vertical WSi2N4/BiI3 heterostructure of monolayers
functional: r2SCAN+rVV10 with HSE06 band edges
remark: this method failed a lab check: barrier for holes
VBO (BiI3 − WSi2N4): -1.124 eV

HfN(100) on CuBS2(101)
functional: r2SCAN+rVV10 with HSE06 band edges
remark: this method failed a lab check: a barrier's change between two metals on one substrate
electron Schottky barrier: 1.29 eV
hole Schottky barrier: 1.45 eV

InP(001)–ScSi interface
functional: r2SCAN with HSE06 band edges
remark: this method failed a lab check: a barrier's change between two contacts on one III–V crystal; this method failed a lab check: a barrier's change between two nitrides or other such compounds on Si or Ge
electron Schottky barrier: 0.20 eV
hole Schottky barrier: 1.13 eV

GaP(001)–MoRh3 interface
functional: r2SCAN
γ_int: 0.49 J/m²

Cr3Ga on SiGe(110)
functional: r2SCAN with HSE06 band edges
remark: this method failed its lab check
electron Schottky barrier: 0.47 eV
hole Schottky barrier: 0.56 eV

Ga2AsP(112) [zincblende (110)]/CuInS2(110) heterostructure, fit 2
functional: r2SCAN+rVV10 with HSE06 band edges
remark: not checked against measurements
VBO (Ga2AsP − CuInS2): 0.39 eV
CBO (Ga2AsP − CuInS2): 0.96 eV

PbZrO3(001)/BaWO4(001) heterostructure
functional: r2SCAN+rVV10 with HSE06 band edges
VBO (PbZrO3 − BaWO4): 2.28 eV
CBO (PbZrO3 − BaWO4): -0.40 eV

β-Ga2O3(100)–VNi2Ga interface
functional: r2SCAN with HSE06 band edges
remark: this method failed its lab check
electron Schottky barrier: 0.20 eV
hole Schottky barrier: 3.99 eV

4H-SiC channel with an amorphous Ta0.6B0.4O2.1 dielectric
functional: r2SCAN
remark: a learned potential made the glass
gate dielectric density: 4.971 g/cc
insulator ε∞: 3.131

cubic CdSe(110)/InP(110) heterostructure
functional: r2SCAN+rVV10
VBO (CdSe − InP): -0.41 eV

crystalline Ir3Nb/amorphous ZrO2, interfacial oxygen 2 nm⁻²
functional: r2SCAN
remark: a learned potential made the glass; this method failed its lab check
gate electrode EWF: 4.719 eV

BaZrN2(001) grown on AgIn5Se8(001)
functional: r2SCAN+rVV10
ideal work of separation: 0.73 J/m²
closest atomic contact across the interface: 2.12 Å
interface dipole barrier: -2.21 eV

4H-SiC channel with an amorphous Hf0.8Ga0.2O1.9 dielectric
functional: r2SCAN with hybrid band edges
remark: a learned potential made the glass
hole injection barrier: 2.046 eV

largely disordered CaIr/amorphous HfO2
functional: r2SCAN
remark: a learned potential made the glass
separated-electrode WF: 2.879 eV
unrelaxed interfacial separation energy per unit area: 3.533 J/m²

Ge(111)–La3In interface
functional: r2SCAN with HSE06 band edges
remark: this method failed its lab check
electron Schottky barrier: 0.22 eV
hole Schottky barrier: 0.43 eV

GaAs(110)/CuInS2(110) heterostructure
functional: r2SCAN+rVV10 with dielectric-dependent hybrid r2SCAN band edges
VBO (GaAs − CuInS2): 0.40 eV

AlGaSb2(001)–ScAu interface
functional: r2SCAN with HSE06 band edges
remark: this method failed its lab check
electron Schottky barrier: 0.41 eV
hole Schottky barrier: 0.44 eV

InAs(110) grown on BaZrO3(110)
functional: r2SCAN+rVV10
ideal work of separation: 1.15 J/m²
closest atomic contact across the interface: 2.18 Å
interface dipole barrier: 1.24 eV

GaN(0001)–GdB2 interface
functional: r2SCAN with HSE06 band edges
remark: this method failed its lab check; 4f levels left out
electron Schottky barrier: 1.24 eV
hole Schottky barrier: 1.91 eV

La in place of Ni at the interface of NiGe(101) on Ge(111), 1.79×10¹⁴ per cm²
functional: r2SCAN
remark: another sort of site lies lower; a lone dopant may differ; an idealized interface; this method failed its lab check
Schottky barrier height for electrons, φBn: 0.28 eV
Schottky barrier height for holes: 0.08 eV

MoS2 monolayer channel with an amorphous Hf0.4Zr0.6O2 dielectric
functional: dielectric-dependent PBE0
remark: a learned potential made the glass; this method failed its lab check
calculated band-gap energy of the gate insulator: 5.633 eV

InGaAs2(112) [zincblende (110)]/AgInS2(110) heterostructure, fit 2
functional: HSE06
remark: not checked against measurements
VBO (InGaAs2 − AgInS2): 0.94 eV
CBO (InGaAs2 − AgInS2): 0.07 eV

ZnO(0001)–WNi4 interface
functional: r2SCAN with HSE06 band edges
remark: this method failed its lab check
electron Schottky barrier: 0.08 eV
hole Schottky barrier: 2.42 eV

vertical W0.25Mo0.75Te2/PtSe2 heterostructure of monolayers
functional: r2SCAN+rVV10 with HSE06 band edges
CBO (W0.25Mo0.75Te2 − PtSe2): 0.289 eV